First-principles data

## GaN₂Y (No. 115), biaxial ε∥ = -1%, (001) plane
DFT (LDA) results
electron band mass: 0.23 m_0

## TaTi₂W (No. 216)
SevenNet-l3i5 (machine-learned potential) results
E_f: -0.11 eV per atom

## Al₃N₂Sb (No. 156)
PET-MAD-S 1.6 (machine-learned potential) results
atomic volume: 15.5 Å^3/atom

## AuLi₃O (No. 221)
DFT (PBEsol) results
remark: without LO-TO splitting
maximum zone-center phonon frequency (no LO-TO splitting): 515 1/cm